DFT results

r2SCAN+DMFT at 600 K with no U on the anions predicts that trigonal Nb6V3O11 in #164 (double counting: following, bands: r2scan, kelvin: 600, wavelength: 633) has a DMFT-calculated linear absorption coefficient for 633 nm light of 18.8 per μm.